Computed values

formula	case	functional	remark	result
insertion reaction SiH2I2 + SiHCl → SiH2ClSiHI2 in the gas phase	-	ωB97X-D3(BJ)	-	S(products) − S(reactants) at 298 K and 1 bar -158.8 J/(mol K); zero-point energy correction to the reaction enthalpy 9.7 kJ/mol
amorphous gallium-zinc oxide (1:2 Ga:Zn)	O atom (of a hydroxyl; neighbours Zn at 1.94 Å (which has 4 O), Zn at 2.05 Å (4 O), Zn at 2.25 Å (3 O); H at 0.969 Å; 0.97 Å from the defect) at interstitial H (charge -1; as a hydroxyl; nearest metals Zn at 2.3 Å, Zn at 2.4 Å, Zn at 2.4 Å, Zn at 2.7 Å and Ga at 2.9 Å)	LAK ΔSCF on r²SCAN geometries	a learned potential made the glass; it may ionize in a larger cell; metals trap two of the electrons, and in HSE06 such forms are almost never as stable as charge +1; includes a lasting rearrangement of the glass; without the cell's charged background, about 0.2 eV higher per unit of positive charge	O 1s core-level binding energy shift relative to the O average in the defect-free film 1.46 eV
boundary diffusion of interstitial O along the [1-10]-axis Σ3 (112) symmetric tilt grain boundary in CsCl-type IrAl	-	DFT (r2SCAN)	not checked against measurements	migration barrier in the easiest direction minus the bulk's, plus the segregation energy -0.55 eV
amorphous In-Ga oxide (In:Ga = 1:2)	O atom (neighbours Ga at 1.82 Å (which has 4 O), Ga at 1.94 Å (5 O), Ga at 1.96 Å (5 O); 2.17 Å from the defect) at an O vacancy (charge +2; the missing O was bonded to 2 In and 1 Ga; nearest metals Ga at 2.1 Å, In at 2.2 Å, In at 2.4 Å, Ga at 2.9 Å and Ga at 3.4 Å)	HSE06 on r²SCAN geometries	such values missed their lab check; a learned potential made the glass	¹⁷O C_Q 5.30 MHz; η (EFG) 0.72
wurtzite ZnO	Ag-N pair (Ag_Zn–N_O), charge +3, spin 1/2, about Cs symmetry, nucleus: Zn with 3 O at 1.89 to 1.90 Å, 2.55 Å from the atom with the most spin	hybrid DFT (HSE06)	-	⁶⁷Zn electric quadrupole coupling e²qQ/h 63.5 MHz; quadrupole asymmetry parameter 0.03; N↑ − N↓ in the atom's Voronoi cell 0.004 electrons; integrated s spin density inside the atomic PAW sphere -0.001 electrons; d-orbital spin population in the atom's PAW sphere 0.002 electrons
beta-Ga2O3	Mg-S pair (Mg_Ga–S_O), lowest-energy configuration for each charge state	DD-r²SCAN	not checked against measurements	relaxation volume ΔV_rel of the +3 charge state, Fermi energy at the valence band edge 16.8 Å³; relaxation volume in charge state +3 with the Fermi level at the conduction band minimum 38.3 Å³; gradient of formation energy against tensile biaxial strain, (001) plane, charge +3, p-type limit (E_F at VBM) -95 meV/%; dE_f/dε (uniaxial stress ∥ [100], tensile ε > 0, q = +3, E_F = E_VBM) 21 meV/%
a-As2Se3	one H2 molecule, deepest energy well in a single cell, centered 3.15 Å from the closest atom of the undisturbed matrix, with a closest contact of 3.14 Å between H and As	r²SCAN+rVV10	not checked against measurements; a learned potential made the glass	incorporation energy E_inc (free-gas reference, negative means bound) -0.11 eV; solution-energy zero-point correction ΔE_ZPE 0.06 eV
a free-standing (011) film of 5 cation layers cut from polar orthorhombic (Pmn21) HfO2	indexed on a 3.4 × 5.1 × 3.8 Å cell, at -3% biaxial strain, bare, faces named by its polarization as cut	r²SCAN+rVV10	not checked against measurements	energy of the equally strained parent crystal relative to the unstrained bulk monoclinic (P21/c) phase 192.7 meV per cation
amorphous indium-gallium oxide (3:1 In:Ga)	O atom (bonded to 4 In; to 3 In without the defect; 3.73 Å from the defect) at an O vacancy with one H 3.7 Å away (charge -1; as H on metal; the missing O was bonded to 2 In and 1 Ga; the metals nearest to the vacant site are In at 2.0 Å, In at 2.0 Å, In at 3.4 Å, In at 3.4 Å and In at 3.5 Å)	DFT (r2SCAN)	not checked against measurements; a learned potential made the glass; metals trap two of the electrons, and in HSE06 such forms are almost never as stable as charge +1; without the cell's charged background, about 0.2 eV higher per unit of positive charge; with the core hole its sign may differ	initial-state ΔBE(O 1s) vs. the O mean in the defect-free film -0.28 eV; initial-state O 1s core-level shift (CLS) from the same atom's binding energy in the pristine structure 0.21 eV
Ti substituting for one Ru atom at a depth of 4.4 Å in Ru(10-11)	-	r²SCAN+rVV10 on rescaled rev-vdW-DF2 geometries	the same calculation in rev-vdW-DF2 missed its lab check on pure metals	reaction energy ΔE for host + Ti(s) → Ti-substituted host + Ru(s) -1.16 eV
reaction Ni(acac)2* → Ni(acac)* + acac* on Al/Ni-terminated NiAl(110) precovered with 1.2 acac per nm²	1.64 nm² cell, acac: acetylacetonate	harmonic transition-state theory on optB88-vdW//rev-vdW-DF2	the same calculation in rev-vdW-DF2 missed its lab check on clean surfaces' barriers; the barrier may be far too high, as the path may not begin at the reactant's lowest pose; the path may rise further; only an estimate, as no saddle converged; may be too fast, as any rise to the separated fragments isn't counted	log10(k_1/s⁻¹), forward step, T = 200 °C 6.0; log10(k_1/s⁻¹), forward step, T = 300 °C 7.5; log10(k_1/s⁻¹), forward step, T = 400 °C 8.5; base-10 logarithm of the reaction probability per incident gas molecule at 300 °C, if not blocked by the layer 0.0
alpha-Ge	divacancy (V2) (V_Ge–V_Ge), M_tot = 2 μ_B at q = -2, M_tot = 1 μ_B at q = -3	DD-r²SCAN	the spin is unsure; a lower electronic state was found; less sure for a partly filled level; from an extrapolated curve; such barriers missed their lab check, and real ones can be far lower	classical barrier to electron trapping by the defect in charge state -2, from configuration-coordinate curves 0.25 eV; height of the crossing point above the initial-state minimum in the configuration coordinate diagram, hole capture at q = -3 1.54 eV
Be-doped GaSb (F-43m, 6.25% of Ga sites substituted, 1.1×10²¹ cm⁻³)	periodically repeated neutral impurity, at the pure host's r2SCAN+rVV10 lattice constants, SOC not included	DFT (r2SCAN)	not checked against measurements	VBM energy of the doped crystal relative to the pristine VBM, after alignment at the host cores 0.074 eV; unfolded spectral weight of the valence band maximum 99 %; percentage contribution of beryllium to the valence band maximum (VBM) 1.0 %; energy shift of the bottom of the conduction band on doping, with the cores of the host atoms lined up 0.160 eV; retained spectral weight at the conduction band minimum (CBM) 96 %; Be character of the CBM 1.4 %
amorphous Si3N4 with 4.3 NH2/nm² and 4.3 NH/nm²	band of the antisymmetric N-H stretch of weakly hydrogen-bonded NH2 bonded to Si (mixed with the symmetric N-H stretch of hydrogen-bonded NH2 bonded to Si; one mode per cell) at the reacting site before the step N-H* + SiMe3(NMe2) → N-SiMe3* + HNMe2, 1.2 nm² supercell	r²SCAN+rVV10	such values missed their lab check in r2SCAN+rVV10; one small patch, and a learned potential made the glass; rough for a hydrogen-bonded group	anharmonic wavenumber estimated from a Morse potential 3354 cm^-1
single Mn adatom at a type-A step edge (square microfacet) of Ir(111)	-	transition-state theory on PBEsol with r²SCAN+rVV10's prefactor	the same calculation in r2SCAN+rVV10 missed its lab check on barriers	edge-diffusion jump rate per path along the base of the step at 25 °C 26 s⁻¹; edge-diffusion jump rate per path along the base of the step at 100 °C 4800 s⁻¹; edge-diffusion jump rate per path along the base of the step at 250 °C 1.9e+06 s⁻¹; edge-diffusion jump rate per path along the base of the step at 400 °C 5e+07 s⁻¹
a-LaAlO3	reaction Al-O + H2S → Al-SH + H-O of one molecule with one Al-O bond, for cleavage of an individual 1.73 Å Al–O bond chosen for a low-lying transition state, target Al bearing 4 O, departing O shared by 2 Al and 1 La at 114° and 138° to that bond	transition-state theory on r²SCAN+rVV10	not checked against measurements; a learned potential made the glass; other bonds change too; the search is unsure in glasses with a metal; the attacked bond doesn't fully break; no tunnelling or back reaction	log10 of the reaction rate constant k in s⁻¹ at 400 °C, starting from the molecular precursor state beside the bond 12.6; log10 of the reaction rate constant k in s⁻¹ at 900 °C, starting from the molecular precursor state beside the bond 12.8